ZnBeSe2 (P-4m2), holes by r2SCAN with spin–orbit coupling -> peak relaxation-time-normalized power factor at 300 K 7.0 ×10¹⁰ W/(m K² s), peak relaxation-time-normalized power factor at 600 K 25 ×10¹⁰ W/(m K² s), peak relaxation-time-normalized power factor at 900 K 53 ×10¹⁰ W/(m K² s)
ZnSe, hole-type charge carriers by HSE06 with spin–orbit coupling -> maximum S²σ/τ at 600 K for abs(S) ≥ 100 μV/K 23 ×10¹⁰ W/(m K² s)
Cd4ZnO5 (R3m), electrons by HSE06 with spin–orbit coupling -> peak relaxation-time-normalized power factor at 300 K 1.6 ×10¹⁰ W/(m K² s), peak relaxation-time-normalized power factor at 600 K 4.5 ×10¹⁰ W/(m K² s), peak relaxation-time-normalized power factor at 900 K 8.1 ×10¹⁰ W/(m K² s)
V2O5 (Pnma), electrons by HSE06 with spin–orbit coupling -> peak relaxation-time-normalized power factor at 300 K 10 ×10¹⁰ W/(m K² s), peak relaxation-time-normalized power factor at 600 K 17 ×10¹⁰ W/(m K² s), peak relaxation-time-normalized power factor at 900 K 19 ×10¹⁰ W/(m K² s)
LaPtSbO6 (No. 149), hole-type charge carriers by HSE06 with spin–orbit coupling (remark: The holes are so heavy that they may hop rather than move in bands, which the calculation assumes) -> peak relaxation-time-normalized power factor at 300 K 14 ×10¹⁰ W/(m K² s), peak relaxation-time-normalized power factor at 600 K 16 ×10¹⁰ W/(m K² s), peak relaxation-time-normalized power factor at 900 K 15 ×10¹⁰ W/(m K² s)
La2SiO4(CN2) (P-1), holes by HSE06 with spin–orbit coupling -> peak relaxation-time-normalized power factor at 300 K 12 ×10¹⁰ W/(m K² s), peak relaxation-time-normalized power factor at 600 K 22 ×10¹⁰ W/(m K² s), peak relaxation-time-normalized power factor at 900 K 32 ×10¹⁰ W/(m K² s)
KAuSe (No. 63), hole-type charge carriers by r2SCAN with spin–orbit coupling -> maximum S²σ/τ at 300 K for abs(S) ≥ 100 μV/K 5.9 ×10¹⁰ W/(m K² s)
Ag2GeSeS2 (No. 36), n-type carriers by r2SCAN with spin–orbit coupling (remark: The undoped crystal's own electrons and holes change the coefficient by 10 μV/K or more up to 10¹⁸ per cm³ at 900 K, and the second set's often at heavier doping and lower temperature too. Those values hang on the gap, and on giving electrons and holes the same relaxation time. r2SCAN usually makes a gap too narrow. HSE06 gives these bands a gap of 1.45 eV) -> peak relaxation-time-normalized power factor at 300 K 1.5 ×10¹⁰ W/(m K² s), peak relaxation-time-normalized power factor at 600 K 4.1 ×10¹⁰ W/(m K² s), peak relaxation-time-normalized power factor at 900 K 7.0 ×10¹⁰ W/(m K² s)
RbLaNb2O7 (Imma), holes by HSE06 with spin–orbit coupling (remark: The holes are so heavy that they may hop rather than move in bands, which the calculation assumes) -> peak relaxation-time-normalized power factor at 300 K 9.1 ×10¹⁰ W/(m K² s), peak relaxation-time-normalized power factor at 600 K 14 ×10¹⁰ W/(m K² s), peak relaxation-time-normalized power factor at 900 K 18 ×10¹⁰ W/(m K² s)
RbLiSO4 (No. 14), n-type carriers by r2SCAN with spin–orbit coupling -> peak relaxation-time-normalized power factor at 300 K 3.2 ×10¹⁰ W/(m K² s), peak relaxation-time-normalized power factor at 600 K 8.7 ×10¹⁰ W/(m K² s), peak relaxation-time-normalized power factor at 900 K 16 ×10¹⁰ W/(m K² s)
M'-LuTaO4 (P2/c), electrons by r2SCAN with spin–orbit coupling -> peak relaxation-time-normalized power factor at 300 K 12 ×10¹⁰ W/(m K² s), peak relaxation-time-normalized power factor at 600 K 23 ×10¹⁰ W/(m K² s), peak relaxation-time-normalized power factor at 900 K 27 ×10¹⁰ W/(m K² s)
AuAsTe (Pca21), electrons by r2SCAN with spin–orbit coupling (remark: The undoped crystal's own electrons and holes change the coefficient by 10 μV/K or more up to 10¹⁸ per cm³ at 600 K and up to 10¹⁹ at 900 K, and the second set's often at heavier doping and lower temperature too. Those values hang on the gap, and on giving electrons and holes the same relaxation time. r2SCAN usually makes a gap too narrow. HSE06 gives these bands a gap of 0.72 eV) -> peak relaxation-time-normalized power factor at 300 K 12 ×10¹⁰ W/(m K² s), peak relaxation-time-normalized power factor at 600 K 37 ×10¹⁰ W/(m K² s), peak relaxation-time-normalized power factor at 900 K 60 ×10¹⁰ W/(m K² s)
MgBeTe2 (No. 122), hole-type charge carriers by r2SCAN with spin–orbit coupling -> peak relaxation-time-normalized power factor at 300 K 6.7 ×10¹⁰ W/(m K² s), peak relaxation-time-normalized power factor at 600 K 20 ×10¹⁰ W/(m K² s), peak relaxation-time-normalized power factor at 900 K 35 ×10¹⁰ W/(m K² s)
Ga2Te2Se (No. 9), n-type carriers by HSE06 with spin–orbit coupling -> peak relaxation-time-normalized power factor at 300 K 23 ×10¹⁰ W/(m K² s), peak relaxation-time-normalized power factor at 600 K 56 ×10¹⁰ W/(m K² s), peak relaxation-time-normalized power factor at 900 K 84 ×10¹⁰ W/(m K² s)
CoGa3 (No. 136), n-type carriers by r2SCAN with spin–orbit coupling (remark: The undoped crystal's own electrons and holes change the coefficient by 10 μV/K or more up to 10²¹ per cm³ at 300 K, up to 10²¹ at 600 K and up to 10²¹ at 900 K, and the second set's often at heavier doping and lower temperature too. Those values hang on the overlap, and on giving electrons and holes the same relaxation time) -> peak relaxation-time-normalized power factor at 300 K 0.59 ×10¹⁰ W/(m K² s), peak relaxation-time-normalized power factor at 600 K 4.4 ×10¹⁰ W/(m K² s), peak relaxation-time-normalized power factor at 900 K 16 ×10¹⁰ W/(m K² s)
BiInSe2 (No. 12), n-type carriers by HSE06 with spin–orbit coupling -> peak relaxation-time-normalized power factor at 300 K 1.8 ×10¹⁰ W/(m K² s), peak relaxation-time-normalized power factor at 600 K 6.0 ×10¹⁰ W/(m K² s), peak relaxation-time-normalized power factor at 900 K 11 ×10¹⁰ W/(m K² s)
HgC4N3H5Cl2 (No. 11), n-type carriers by HSE06 with spin–orbit coupling -> peak relaxation-time-normalized power factor at 300 K 4.1 ×10¹⁰ W/(m K² s), peak relaxation-time-normalized power factor at 600 K 11 ×10¹⁰ W/(m K² s), peak relaxation-time-normalized power factor at 900 K 16 ×10¹⁰ W/(m K² s)
BaZrO3 (No. 167), hole-type charge carriers by r2SCAN with spin–orbit coupling -> peak relaxation-time-normalized power factor at 300 K 36 ×10¹⁰ W/(m K² s), peak relaxation-time-normalized power factor at 600 K 66 ×10¹⁰ W/(m K² s), peak relaxation-time-normalized power factor at 900 K 82 ×10¹⁰ W/(m K² s)
BaAs2P (No. 12), n-type carriers by r2SCAN with spin–orbit coupling (remark: The undoped crystal's own electrons and holes change the coefficient by 10 μV/K or more up to 10¹⁸ per cm³ at 600 K and up to 10¹⁹ at 900 K, and the second set's often at heavier doping and lower temperature too. Those values hang on the gap, and on giving electrons and holes the same relaxation time. r2SCAN usually makes a gap too narrow. HSE06 gives these bands a gap of 0.91 eV) -> peak relaxation-time-normalized power factor at 300 K 6.8 ×10¹⁰ W/(m K² s), peak relaxation-time-normalized power factor at 600 K 21 ×10¹⁰ W/(m K² s), peak relaxation-time-normalized power factor at 900 K 41 ×10¹⁰ W/(m K² s)
SrLa2O4 (No. 63), n-type carriers by r2SCAN with spin–orbit coupling -> peak relaxation-time-normalized power factor at 300 K 4.5 ×10¹⁰ W/(m K² s), peak relaxation-time-normalized power factor at 600 K 12 ×10¹⁰ W/(m K² s), peak relaxation-time-normalized power factor at 900 K 21 ×10¹⁰ W/(m K² s)
KCdSb (No. 129), hole-type charge carriers by r2SCAN with spin–orbit coupling (remark: The undoped crystal's own electrons and holes change the coefficient by 10 μV/K or more up to 10²⁰ per cm³ at 300 K, up to 10²⁰ at 600 K and up to 10²⁰ at 900 K, and the second set's often at heavier doping and lower temperature too. Those values, of which some even have their sign reversed, hang on the gap, and on giving electrons and holes the same relaxation time. r2SCAN usually makes a gap too narrow. HSE06 gives these bands a gap of 0.14 eV) -> peak relaxation-time-normalized power factor at 300 K 5.1 ×10¹⁰ W/(m K² s), peak relaxation-time-normalized power factor at 600 K 18 ×10¹⁰ W/(m K² s), peak relaxation-time-normalized power factor at 900 K 31 ×10¹⁰ W/(m K² s)
Ba5B4O10F2 (No. 15), n-type carriers by HSE06 with spin–orbit coupling -> peak relaxation-time-normalized power factor at 300 K 4.3 ×10¹⁰ W/(m K² s), peak relaxation-time-normalized power factor at 600 K 9.8 ×10¹⁰ W/(m K² s), peak relaxation-time-normalized power factor at 900 K 13 ×10¹⁰ W/(m K² s)
Pb2O3 (No. 148), hole-type charge carriers by r2SCAN with spin–orbit coupling -> peak relaxation-time-normalized power factor at 300 K 21 ×10¹⁰ W/(m K² s), peak relaxation-time-normalized power factor at 600 K 36 ×10¹⁰ W/(m K² s), peak relaxation-time-normalized power factor at 900 K 42 ×10¹⁰ W/(m K² s)
ferrielectric CuInP2S6, n-type carriers by r2SCAN with spin–orbit coupling -> maximum S²σ/τ at 300 K for abs(S) ≥ 100 μV/K 2.7 ×10¹⁰ W/(m K² s)